DFT results

Sc12TiIn3 (P4/mmm, tetragonal) / r2SCAN / magnetisation: 0.10 T / spin polarisation at Fermi level: 73 %
La3Pd2Sn2 (Pbcm, orthorhombic) / r2SCAN / magnetisation: 0.052 T / spin polarisation at Fermi level: 30 %
Ru12Zn2P7 (P-6, hexagonal) / r2SCAN / magnetisation: 0.040 T / spin polarisation at Fermi level: -50 %
CsTlPaBr6 (P-31c) / r²SCAN+rVV10 / magnetisation: 0.032 T
MnCo2 (Cmmm, orthorhombic) / r2SCAN / magnetisation: 2.30 T / spin polarisation at Fermi level: 24 %
V4O9 (Pnma) / r²SCAN+U / magnetisation: 0.15 T / spin polarisation at Fermi level: 100 %
CsBiCuF6 (P1, triclinic) / r²SCAN+U / magnetisation: 0.066 T
Al5S8 (F-43m, cubic) / r2SCAN / magnetisation: 0.048 T / spin polarisation at Fermi level: -77 %